Calculated properties

| crystal | symmetry | theory | formation energy [eV/atom] |
|---|---|---|---|
| Mg3GeTe4 | I-42m, No. 121 | r2SCAN+rVV10 | -0.67 |
| Ca2Au3Al | Cm | r2SCAN | -0.76 |
| Rb2AgU2S6 | C2/m, No. 12 | r2SCAN+rVV10 | -1.47 |
| Ti2VTe4 | C2/m, No. 12 | r2SCAN+rVV10 | -0.82 |
| ScTi2Zn6 | P6/mmm | r2SCAN | -0.28 |
| Rb2PrPuO6 | Fm-3m, No. 225 | r2SCAN | -2.65 |
| Y2RhIr4B4 | Fmmm | r2SCAN | -0.82 |
| Na3Pt10Si5 | R32 | r2SCAN | -0.72 |
| Ti3ZnC | Cmcm | r2SCAN | -0.57 |
| TlCrPuO6 | P-31c, No. 163 | r2SCAN+U | -1.99 |
| ScCr2Pd9 | P4/mmm, No. 123 | r2SCAN | -0.39 |
| Pu2AsS | R-3m, No. 166 | r2SCAN | -1.81 |
| C13H32Br2N2O2 | P1 | r2SCAN+rVV10 | -0.29 |
| K2AgF3 | Immm, No. 71 | r2SCAN | -2.32 |
| Rb4Mg2PbSn | Amm2, No. 38 | r2SCAN | -0.23 |
| CrRh3Ga2 | Cmmm, No. 65 | r2SCAN | -0.56 |
| SrF | P4/nmm, No. 129 | r2SCAN+rVV10 | -3.17 |
| Ti2NbAu | P4/mmm, No. 123 | r2SCAN | -0.28 |
| (NH4)2Mo4O13 | P-1 | r2SCAN+rVV10 | -1.51 |
| Pd5Sb2Te2 | C2/m | r2SCAN | -0.32 |
| Sc2TeSe | P-6m2, No. 187 | r2SCAN | -1.54 |
| SrTiF5 | P21/c, No. 14 | r2SCAN+U | -3.94 |
| YIr6Si4 | P-6m2, No. 187 | r2SCAN | -0.92 |
| Ba2La3Se6 | C2/m, No. 12 | r2SCAN+rVV10 | -2.30 |